DFT results

| formula | symmetry | case | functional | remark | result |
|---|---|---|---|---|---|
| ordered Si0.5Ge2.5N4 | Pm | +1.5% biaxial strain in the (001) plane | r²SCAN | doubtful | direction-averaged hole mass mh (harmonic mean) 1.462 mₑ |
| W3ZrSe8 | P-6m2 | - | PBE+D3(BJ) | - | cell volume per atom 21 Å^3/atom |
| molybdenum zirconium nitride (Mo2ZrN3) | P-3m1 | +2% biaxial strain in the (0001) plane, other dimensions held | GGA-PBE | - | density of states within about 0.4 eV of the Fermi energy 0.589 states/eV per atom; strain energy 17.49 meV/atom; avg. in-plane stress (+ = tension) 12.67 GPa |
| potassium tungsten oxide (K2W3O9) | P-3m1 | -1.5% uniaxial strain along [11-20], other dimensions held | GGA-PBE | - | density of states within about 0.4 eV of the Fermi energy 0.161 states/eV per atom |